O vacancy with added H near the amorphous Al₂O₃/amorphous InGa₃Zn₂O₈ interface, at a depth of 2.6 Å in amorphous InGa₃Zn₂O₈ from interface 1; HISS (remark: one site in one model; one charge is only metastable; the glass itself may hold the carrier; the passivant doesn't stay bonded at the defect; includes a wider rearrangement of the stack; the same calculation in HSE06 missed its lab check); (+3/+2) charge transition level above the VBM of amorphous InGa₃Zn₂O₈: 4.16 eV
hydrogen interstitial near the heterointerface of an amorphous HfO₂ film on amorphous InGa₃Zn₂O₈, host a-InGa₃Zn₂O₈, depth from interface 1: 1.1 Å, bonded neighbors: 1 O at q = +1, 2 Zn at q = -1; DFT-HSE06 (remark: one site in one model; one charge is only metastable; this method missed its lab check); (+1/-1) charge transition level above the VBM of amorphous InGa₃Zn₂O₈: 3.87 eV; CTL (+1/-1) depth below the a-InGa₃Zn₂O₈ CBM: -1.01 eV; (+1/-1) charge transition level above the VBM of amorphous HfO₂: 3.34 eV; CTL (+1/-1) depth below the a-HfO₂ CBM: 2.21 eV